Simulation summary

When ordered Mg$_{0.4}$Cd$_{0.6}$S$_{0.2}$Te$_{0.8}$ in R3m is calculated with HSE06, the ΔE$_f$ is -0.81 eV per atom.
We ran LDA on TiBrCl2 in P1 and found that its magnetic moment per atom is 0.25 Bohr magnetons per atom.
When Sc$_2$InN$_3$ in P-3m1 (at a pressure of 4 GPa) is calculated with GW (G0W0@PBE), the calculated energy gap is 2.05 eV.
When CsAg$_2$RhF$_6$ in R-3 (ε = +1.6% along [11-20], all other strain components zero) is calculated with PBEsol (remark: without LO-TO splitting), the maximum zone-center phonon frequency (no LO-TO splitting) is 492 1/cm.
When NiSi2 in Fm-3m (+2% uniaxial strain along [110]) is calculated with optB88-vdW, the frequency of the lowest Γ-point optical mode (negative values denote imaginary frequencies) is 271.4 1/cm.
When CoPd in P4/mmm is calculated with EAM (force field) (remark: without LO-TO splitting), the maximum zone-center phonon frequency (no LO-TO splitting) is 259 1/cm.
We ran HSE06+D3(BJ) on Cu$_2$VTeS$_3$ in Cm (+1.5% biaxial strain in (001), no Poisson relaxation) and found that its calculated energy gap is 0.00 eV.
When ordered AlP$_{0.25}$As$_{0.75}$ in Pmm2 is calculated with AM05, the ΔE$_f$ is -0.43 eV per atom.
We ran TM on AuCu2Zn in I4/mmm and found that its density of electronic states g(E) within roughly 0.2 eV on either side of the Fermi level is 0.285 states/eV per atom and its mean Fermi speed is 11.58 10⁵ m/s.
We ran HSE06 on Ba$_2$CuZn in R3m (at a pressure of 3 GPa) and found that its volume per atom is 33.5 Å3/atom.
We ran B1WC on In$_5$GaSe$_3$S$_3$ in P3m1 and found that its calculated min. direct gap is 1.391 eV.
We ran HSE06 on Ta3Ru4Cu in Pmmm and found that its bulk elastic modulus is 264 GPa.
When Al$_3$P$_2$As in Imm2 (biaxially strained by +1.6% in the (001) plane) is calculated with PET-OMAD-S (machine-learned potential), the E$_{strain}$ is 3.641 meV atom⁻¹ and the average in-plane stress (tensile positive) is 1.700 GPa.
We ran rMS-RPBEl on zinc-blende GaN in F-43m (-1% biaxial strain in the (110) plane) and found that its calculated min. direct gap is 1.768 eV. Measurements on unstrained GaN (zincblende, F-43m) find a band gap of 3.28 eV.
When Al$_2$In$_2$NP$_3$ in Cm is calculated with PET-OMat-S (machine-learned potential), the highest zone-center phonon frequency of the computed cell is 464.0 1/cm and the ΔE$_{mix}$ vs. Cm In$_4$NP$_3$ and Cm Al$_4$NP$_3$ is 47.30 meV atom⁻¹.
We ran r²SCAN on Sc$_5$Nb$_2$O$_{12}$ in C2/m (-1.5% biaxial strain in (100), no Poisson relaxation) and found that its average nearest-neighbor distance is 2.032 Å, its shortest bond length from Sc to its first coordination sphere is 2.030 Å and its largest Sc–ligand distance in the first coordination shell is 2.358 Å.